Computed values

crystal & symmetry & case & method & remark & result \\
\hline
(110)-oriented TiO2/GeO2 superlattice in the rutile structure & - & 2 and 2 cation planes in turn, stress-free, space group Pmma & r²SCAN+rVV10 & not checked against measurements & effective number of neighbours coordinating germanium 6; maximum Ge displacement from the ideal position 0.05 angstrom; maximum O displacement from the ideal position 0.08 angstrom \\
a-SiO2 (4.1 OH/nm²) & - & tetraisopropoxohafnium adsorbed on a full inhibitor layer of bis(dimethylamino)dimethylsilane (bound by SiMe2(NMe2)2 + H* → SiC4H12N* + C2H7N; 2.1 per nm²), 10 Pa gas pressure, 1.45 nm² cell & transition-state theory on rev-vdW-DF2//r²SCAN+rVV10 & not checked against measurements; one patch of a glass that a learned potential made; the slab has a lower form; with estimated vibrations & log10 θeq of the intact molecule at 250 °C, neglecting reactions -9.6 \\
cristobalite-like GeSe2 & I-42d & La atom occupying a Ge lattice site, growth conditions chosen to minimise the dopant's formation energy, chemical potentials of -5.53 eV (La) and -0.32 eV (Ge) referenced to the elements & r²SCAN+rVV10 with HSE06 band edges + a polaron self-interaction correction & not converged with the cell's size; not checked against measurements & defect formation energy at the valence band maximum (q = 0) 2.74 eV \\
cubic AlP & - & W atom occupying an Al lattice site, +1 charge state with 2 unpaired e⁻ & r²SCAN & - & d_W–P (4 nearest P) 2.37 angstrom; W–P stretching force constant for the 4 nearest P neighbors 10.5 eV/Å² \\
cubic Cu & Fm-3m & Cu monovacancy at a 90° (edge) 1/2⟨110⟩ dislocation, Burgers vector b = 1/2⟨110⟩, ξ = ⟨112⟩, glide on (111), linear defect density of 1 per 8.7 Å & GGA-PBEsol & - & distance from the dislocation core center to the most stable site 4.8 angstrom; excess Voronoi cell volume at its preferred segregation site in the solute-free core -2.5 % \\
Si2N2O in non-crystalline form & - & reaction Si-O + HCl → Si-Cl + H-O of one molecule with one Si-O bond, saddle-point configuration for one bond chosen for a low-lying TS, originally 1.63 Å long, with target Si attached to 3 O and 1 N and departing O to 2 Si at 122° relative to the bond & r²SCAN+rVV10 & a learned potential made the glass; the attacked bond doesn't fully break & net atomic charge on the attacked Si (Bader) 3.15 e; Bader charge on the leaving O atom -1.56 e; q_Bader(Cl of the molecule) -0.56 e; Bader effective charge of the H atom that undergoes transfer 0.53 e \\
amorphous WO3, OH coverage 4.1 nm⁻² (native WOx model) & - & acetylacetone (enol) adsorbed, cell footprint 1.46 nm² & transition-state theory on rev-vdW-DF2//r²SCAN+rVV10 & not checked against measurements; one patch of a glass that a learned potential made & Arrhenius activation energy for molecular desorption (250 °C) 0.78 eV; log10 k_des (k_des in s⁻¹) for desorption of the intact molecule at 150 °C 9.4; log10 k_des (k_des in s⁻¹) for desorption of the intact molecule at 250 °C 11.2; log10 k_des (k_des in s⁻¹) for desorption of the intact molecule at 350 °C 12.4 \\
CHCHCCCH2CHC* + O* → CCHCH2CCCHC* + OH* step on the (111) surface of Ir & - & - & rev-vdW-DF2 & a much lower path may exist & dTS(C-H), breaking bond 1.30 angstrom; forming H-O bond distance at the TS 1.32 angstrom; absolute value of the transition-state imaginary frequency, frozen slab 1415 cm^-1; total net Bader charge of the adsorbed species in the TS geometry -1.28 e; ZPVE correction to the forward barrier height -0.15 eV \\